{"formula": "TaNb2WS8", "sg": "No. 25", "xc": "r2SCAN+D3(BJ)", "lattice parameter a [Å]": 3.288, "b-axis lattice constant [Å]": 12.25, "lattice parameter c [Å]": 5.713}
{"formula": "Nb2W8Mo(001) surface", "sg": "No. 12", "case": "13.7 Å thick layer", "xc": "rev-vdW-DF2", "computed VBM–CBM gap [eV]": 0.00}
{"formula": "Pt8Ag", "sg": "P-31m", "case": "(10-10) surface, 8.3 Å film", "xc": "r2SCAN+rVV10", "remark": "doubtful: it includes the strain energy of another functional's geometry", "specific surface energy [J/m^2]": 2.50}
{"formula": "LaCo2As2(101) surface", "sg": "No. 139", "case": "11.2 Å thick layer", "xc": "PET-OMat-S (machine-learned potential)", "specific surface energy [J/m^2]": 0.92}
{"formula": "AlGeTe3", "sg": "P-31m", "case": "sheet, 1 layer", "xc": "PBEsol+D3(BJ)", "remark": "doubtful", "average electron effective mass [m_e]": 0.10}
{"formula": "CaYIr4", "sg": "No. 216", "case": "neutral boron interstitial (B_i), 24 atoms per supercell", "xc": "AM05", "DOS within ~0.4 eV of EF [states/eV per atom]": 0.707}
{"formula": "MoRh2", "sg": "Pnma", "case": "(001) surface, 12.3 Å film", "xc": "r2SCAN+SOC", "DOS within ~0.2 eV of EF [states/eV per atom]": 0.709}
{"formula": "Hf5TiN6", "sg": "No. 187", "case": "neutral titanium antisite on the hafnium site (Ti_Hf) (site 1 of 3), 48-atom supercell, elemental reference states", "xc": "mBEEF", "remark": "doubtful: it includes the strain energy of another functional's geometry", "ΔEf [eV]": 0.42}
{"formula": "YNi2In", "sg": "No. 194", "case": "neutral nickel antisite on the indium site (Ni_In), 32 atoms per supercell", "xc": "r²SCAN", "DOS within ~0.4 eV of EF [states/eV per atom]": 0.660}
{"formula": "ordered W0.5Mo0.5Ge(11-20) surface", "sg": "No. 187", "case": "11.1 Å thick layer", "xc": "r²SCAN", "work function [eV]": 4.53}
{"formula": "TaMoSi2C4", "sg": "P3m1", "case": "(11-20) surface, 6.3 Å film", "xc": "r2SCAN+SOC", "remark": "doubtful: it includes the strain energy of another functional's geometry", "specific surface energy [J/m^2]": 2.15}
{"formula": "MgCdZn6O8", "sg": "Pm", "case": "neutral O vacancy (site 1 of 8), 32-atom cell", "xc": "r2SCAN+D3(BJ)", "computed maximum gap around the Fermi energy [eV]": 1.687, "computed ε(lowest unoccupied) − ε(highest occupied) [eV]": 1.687}